DFT results

Y substituting for Ta in amorphous TaC (mean over sites) was studied in RPBE on r2SCAN geometries (remark: not checked against measurements; a learned potential made the glass; some hops end in hardly any well; sites were chosen for an easy hop of the host's atom), where its barrier to hop into a neighbouring Ta vacancy equals 0.48 eV.
Ga substituting for Ta in amorphous Ta50C25N25 (mean over sites) was studied in PBEsol on r2SCAN geometries (remark: not checked against measurements; a learned potential made the glass; only 2 sites gave a value; sites were chosen for an easy hop of the host's atom), where its barrier to hop into a neighbouring Ta vacancy equals 0.13 eV.
P substituting for Ta in amorphous Ta50C25N25 (mean over sites) was studied in RPBE on r2SCAN geometries (remark: not checked against measurements; a learned potential made the glass; sites were chosen for an easy hop of the host's atom), where its barrier to hop into a neighbouring Ta vacancy equals 0.99 eV.
Within PBEsol on r2SCAN geometries, Pd on Ta's site in amorphous Ru37Ta37N26 (mean over sites) (remark: not checked against measurements; a learned potential made the glass; only 2 sites gave a value; sites were chosen for an easy hop of the host's atom) is found to have a barrier to hop into a neighbouring Ta vacancy of 1.29 eV.
Within r²SCAN, Au on Ta's site in amorphous Ta39Al14N47 (mean over sites) (remark: not checked against measurements; a learned potential made the glass; some hops don't start from their lowest state; sites were chosen for an easy hop of the host's atom) is found to have a barrier to hop into a neighbouring Ta vacancy of 0.62 eV.
Pd on Ta's site in amorphous Ta50C25N25 (mean over sites) was studied in RPBE on r2SCAN geometries (remark: not checked against measurements; a learned potential made the glass; some hops end in hardly any well; sites were chosen for an easy hop of the host's atom), where its barrier to hop into a neighbouring Ta vacancy equals 0.18 eV.